First-principles data

| crystal | symmetry | functional | ΔH$_{f}$ [eV atom⁻¹] |
|---|---|---|---|
| Al2 As1 Ga4 Sb5 | C2 | MACE-MPA-0 (machine-learned potential) | -0.19 |